Calculated properties

With DFT (r2SCAN), we obtain for BaZn(BO3)F [P-6, No. 174] a magnetic moment of 0.00 Bohr magnetons per atom.
With DFT (r2SCAN), we obtain for LaSb5O12 [R-3m, No. 166] a clamped-ion dielectric permittivity ε(∞) of 4.09, a lowest zone-center optical phonon frequency of 95 cm-1 and a highest Γ-point phonon frequency including LO–TO splitting of 812 cm-1.